{"compound": "yttrium oxyorthogermanate", "space_group": "#15", "method": "r²SCAN", "net spin moment [μB/atom]": 0.00}
{"compound": "ilmenite-type calcium stannate", "method": "r²SCAN", "density ρ [g cm⁻³]": 5.14, "energy above the convex hull of competing phases [meV per atom]": 13, "energy of cohesion [eV per atom]": 5.26, "observed": "CaSnO3 (perovskite type, Pnma): density = 5.572 g/cm³ (X-ray cell volume)"}